DFT results

At the DFT (PBEsol) level, Zr randomly substituted for Sc in scandium trialuminide (Pm-3m, no. 221) (48% of Sc sites, equivalent to 12.0 per 100 total lattice sites) shows a typical distance from Zr to the nearest Zr of 4.06 Å, a typical distance from Zr to the nearest Sc of 4.07 Å, a typical distance from Zr to the nearest Al of 2.87 Å, a typical distance from Sc to the nearest Sc of 4.07 Å, a typical distance from Sc to the nearest Al of 2.86 Å and a typical distance from Al to the nearest Al of 2.87 Å.
According to DFT (PBEsol), Zr randomly substituted for Mo in molybdenum (Im-3m, no. 229) (6.0 defects per 100 lattice sites) has a typical distance from Zr to the nearest Zr of 3.26 Å, a typical distance from Zr to the nearest Mo of 2.73 Å and a typical distance from Mo to the nearest Mo of 2.67 Å.